DFT results

1. DyAgTe2 in P-421m: HSE (remark: 4f levels left out) theoretical least direct gap 1.46 eV, theoretical band gap with spin-orbit coupling 1.35 eV
2. LaScGa in P4/nmm, (001)-oriented surface: r2SCAN+rVV10 surface energy 0.86 J/m²
3. CaAs₂P in P-1: r²SCAN bulk modulus 48 GPa
4. Mg3ZnSe4 in P-43m, start: r²SCAN: GW (G0W0@r2SCAN) theoretical band gap 4.04 eV
5. Sr7Al12TaO24Se2 in P1: HSE theoretical band gap 2.06 eV
6. CoW₂₃N₄₈ in C2: r²SCAN (remark: the magnetic order is undecided) largest atomic moment 0.29 μB, magnetisation 0.01 T, size of the spin polarisation at Fermi level 97 %, lead of parallel spins over the best other order 3 meV per magnetic atom
7. Zr₃N in P6₃22, (11-21)-oriented surface: r²SCAN surface energy 1.91 J/m²
8. Nb15AgB16 in Cmm2, dilute Ag solute: r²SCAN heat of solution of the dopant 3.32 eV, heat of solution of the dopant at saturation 3.32 eV, change of volume by one atom of the dopant 0.8 Å³, binding energy of the dopant with a vacancy 0.88 eV
9. Cu₂SiSeS₂ in Imm2: HSE theoretical least direct gap 1.34 eV
10. FeCo₆ in R-3, (11-20)-oriented surface: r²SCAN surface energy 2.67 J/m²
11. Li₂CdSnSe₄ in Pna2₁, (100)-oriented surface: r²SCAN (remark: on (100), next to Cd and Se) barrier to splitting adsorbed H2 in r2SCAN 1.34 eV, barrier to splitting gaseous H2 in r2SCAN 1.239 eV, energy of H2's fragments side by side in r2SCAN 0.95 eV, transition-state energy for splitting H2 in r2SCAN 1.24 eV
12. CoAlO₃ in P2₁/m: r2SCAN+U+rVV10 formation energy -2.13 eV per atom